Computed values

According to PET-OMat-S (machine-learned potential), BaCoRhAsP (space group C222) (1 + 1 superlattice) has a VRH shear modulus G of 28.80 GPa, a Hill-averaged Young's modulus of 75.48 GPa, a Poisson's ratio νH in the Hill approximation of 0.310, a vL (polycrystal) of 3.958 km/s, a polycrystalline shear wave velocity of 2.076 km/s and an elastic Debye temperature θD of 254.1 K.

According to r2SCAN meta-GGA, ordered Sn0.5Ge0.5S2 (space group P222_1) (2 + 2 superlattice) has a VRH shear modulus G of 12.15 GPa, a Hill-averaged Young's modulus of 30.22 GPa, a Poisson's ratio νH in the Hill approximation of 0.244, a vL (polycrystal) of 3.269 km/s, a polycrystalline shear wave velocity of 1.902 km/s and an elastic Debye temperature θD of 211.1 K.

At the PET-OMat-S (machine-learned potential) level, Ti4NiPt (space group P4/mmm) (1 + 1 superlattice) shows a VRH shear modulus G of 54.36 GPa, a Hill-averaged Young's modulus of 144.9 GPa, a Poisson's ratio νH in the Hill approximation of 0.333, a vL (polycrystal) of 5.204 km/s, a polycrystalline shear wave velocity of 2.605 km/s and an elastic Debye temperature θD of 349.8 K.

According to PET-OMat-S (machine-learned potential), ordered Zr4CuAs0.5P0.5 (space group P4/m) (2 + 2 superlattice) has a VRH shear modulus G of 40.18 GPa, a Hill-averaged Young's modulus of 107.8 GPa, a Poisson's ratio νH in the Hill approximation of 0.341, a vL (polycrystal) of 4.902 km/s, a polycrystalline shear wave velocity of 2.408 km/s and an elastic Debye temperature θD of 300.5 K.